Computed values

Within RPBE, the H atom occupying a grain-boundary interstice in hcp Ru, asymmetric 70° boundary, (10 -6 -4 1)/(8 -6 -2 -9) (number 1 of 112 candidate sites, most stable first, ranked by a machine-learned force field, solute areal density 0.99 nm⁻²) (remark: not checked against measurements) is found to have a segregation energy from its most stable site in bulk Ru (negative if bound) of -0.36 eV.